r2SCAN+rVV10 run on Cl6LiSbSn (space group P312), 121Sb Mössbauer parameters finished: isomeric shift of Sb referred to InSb = -10.70 mm/s, eQV_zz(Sb) = -0.52 mm/s, Sb-site Vzz = 1.20 ×10²¹ V/m², η of the EFG at Sb = 0.00
DFT (r2SCAN) run on SrCu2Sb2 (space group C2/m), 121Sb Mössbauer spectrum finished: isomeric shift of Sb referred to InSb = 0.61 mm/s, eQV_zz(Sb) = -13.26 mm/s, Sb-site Vzz = 30.3 ×10²¹ V/m², η of the EFG at Sb = 0.26
DFT (r2SCAN) run on BiFe4Sb12 (space group Im-3), 121Sb Mössbauer parameters finished: isomeric shift of Sb referred to InSb = -1.08 mm/s, eQV_zz(Sb) = 8.80 mm/s, Sb-site Vzz = -20.1 ×10²¹ V/m², η of the EFG at Sb = 0.73
DFT (r2SCAN) run on GaLaNiRhSb (space group P4/nmm), 121Sb Mössbauer parameters finished: isomeric shift of Sb referred to InSb = 2.26 mm/s, eQV_zz(Sb) = -2.05 mm/s, Sb-site Vzz = 4.67 ×10²¹ V/m², η of the EFG at Sb = 0.00
DFT (r2SCAN) run on SrPd2Sb (space group R-3m), 121Sb Mössbauer spectrum finished: isomeric shift of Sb referred to InSb = 2.29 mm/s, eQV_zz(Sb) = 0.96 mm/s, Sb-site Vzz = -2.20 ×10²¹ V/m², η of the EFG at Sb = 0.00
DFT (r2SCAN) run on Ni2RhSb (space group I-4m2), 121Sb Mössbauer spectrum finished: isomeric shift of Sb referred to InSb = 3.50 mm/s, eQV_zz(Sb) = 1.88 mm/s, Sb-site Vzz = -4.28 ×10²¹ V/m², η of the EFG at Sb = 0.00
DFT (r2SCAN) run on La2NaO6Sb (space group R-3), 121Sb Mössbauer parameters finished: isomeric shift of Sb referred to InSb = 8.26 mm/s, eQV_zz(Sb) = 0.07 mm/s, Sb-site Vzz = -0.165 ×10²¹ V/m², η of the EFG at Sb = 0.00
DFT (r2SCAN) run on O6SbYZr (space group P-31c), 121Sb Mössbauer parameters finished: isomeric shift of Sb referred to InSb = 8.37 mm/s, eQV_zz(Sb) = -1.18 mm/s, Sb-site Vzz = 2.69 ×10²¹ V/m², η of the EFG at Sb = 0.00
r2SCAN+rVV10 run on Rb3CeSb2Te6 (space group C2/m), 121Sb Mössbauer spectrum finished: isomeric shift of Sb referred to InSb = -7.26 mm/s, eQV_zz(Sb) = 0.80 mm/s, Sb-site Vzz = -1.83 ×10²¹ V/m², η of the EFG at Sb = 0.02
DFT (r2SCAN) run on SrPt2SnSb (space group P21/m), 121Sb Mössbauer spectrum finished: isomeric shift of Sb referred to InSb = -0.13 mm/s, eQV_zz(Sb) = 7.56 mm/s, Sb-site Vzz = -17.2 ×10²¹ V/m², η of the EFG at Sb = 0.41
DFT (r2SCAN) run on half-Heusler CuMgSb (space group F-43m), 121Sb Mössbauer parameters finished: isomeric shift of Sb referred to InSb = 1.56 mm/s, eQV_zz(Sb) = 0.00 mm/s
DFT (r2SCAN) run on NSb2Sc2Ti2 (space group I4/mmm), 121Sb Mössbauer parameters finished: isomeric shift of Sb referred to InSb = 1.99 mm/s, eQV_zz(Sb) = 0.52 mm/s, Sb-site Vzz = -1.18 ×10²¹ V/m²
r2SCAN+rVV10 run on Sb(HF2)F4 (space group C2/m), 121Sb Mössbauer spectrum finished: isomeric shift of Sb referred to InSb = 9.38 mm/s, eQV_zz(Sb) = -11.81 mm/s, Sb-site Vzz = 26.9 ×10²¹ V/m², η of the EFG at Sb = 0.05
DFT (r2SCAN) run on Pd3SbSr (space group Imma), 121Sb Mössbauer parameters finished: isomeric shift of Sb referred to InSb = 2.32 mm/s, eQV_zz(Sb) = -5.27 mm/s, Sb-site Vzz = 12.0 ×10²¹ V/m², η of the EFG at Sb = 0.25
DFT (r2SCAN) run on N2SSbTi4 (space group P-6m2), 121Sb Mössbauer parameters finished: isomeric shift of Sb referred to InSb = 0.33 mm/s, eQV_zz(Sb) = 8.75 mm/s, Sb-site Vzz = -20.0 ×10²¹ V/m², η of the EFG at Sb = 0.00
DFT (r2SCAN) run on CuSb2S4 (space group Fd-3m), 121Sb Mössbauer spectrum finished: isomeric shift of Sb referred to InSb = -7.11 mm/s, eQV_zz(Sb) = 1.18 mm/s, Sb-site Vzz = -2.69 ×10²¹ V/m², η of the EFG at Sb = 0.00
DFT (r2SCAN) run on Ag2Au8Sb (space group P4/mmm), 121Sb Mössbauer parameters finished: isomeric shift of Sb referred to InSb = -2.06 mm/s, eQV_zz(Sb) = -1.52 mm/s, Sb-site Vzz = 3.46 ×10²¹ V/m², η of the EFG at Sb = 0.00
DFT (r2SCAN) run on Fe4NdSb12 skutterudite, 121Sb Mössbauer parameters finished: isomeric shift of Sb referred to InSb = -0.62 mm/s, eQV_zz(Sb) = 7.71 mm/s, Sb-site Vzz = -17.6 ×10²¹ V/m², η of the EFG at Sb = 0.45
r2SCAN+rVV10 run on Na3PtSb2 (space group Immm), 121Sb Mössbauer parameters finished: isomeric shift of Sb referred to InSb = 0.26 mm/s, eQV_zz(Sb) = -13.38 mm/s, Sb-site Vzz = 30.5 ×10²¹ V/m², η of the EFG at Sb = 0.37
DFT (r2SCAN) run on Nb4MoSb4 (space group I4/m), 121Sb Mössbauer spectrum finished: isomeric shift of Sb referred to InSb = 0.49 mm/s, eQV_zz(Sb) = 7.27 mm/s, Sb-site Vzz = -16.6 ×10²¹ V/m², η of the EFG at Sb = 0.57
DFT (r2SCAN) run on CdO6SbTa (space group P-31c), 121Sb Mössbauer parameters finished: isomeric shift of Sb referred to InSb = 8.11 mm/s, eQV_zz(Sb) = -1.26 mm/s, Sb-site Vzz = 2.89 ×10²¹ V/m², η of the EFG at Sb = 0.00
DFT (r2SCAN) run on CaPd2Sb2 (space group I4/mmm), 121Sb Mössbauer spectrum finished: isomeric shift of Sb referred to InSb = 0.95 mm/s, eQV_zz(Sb) = -7.34 mm/s, Sb-site Vzz = 16.7 ×10²¹ V/m², η of the EFG at Sb = 0.00
r2SCAN+rVV10 run on AlGaSb2 (space group P-4m2), 121Sb Mössbauer parameters finished: isomeric shift of Sb referred to InSb = 1.11 mm/s, eQV_zz(Sb) = 2.87 mm/s, Sb-site Vzz = -6.55 ×10²¹ V/m², η of the EFG at Sb = 0.95
r2SCAN+rVV10 run on AgIn2SbTe2 (space group Cmc21), 121Sb Mössbauer spectrum finished: isomeric shift of Sb referred to InSb = -0.27 mm/s, eQV_zz(Sb) = 13.39 mm/s, Sb-site Vzz = -30.5 ×10²¹ V/m², η of the EFG at Sb = 0.29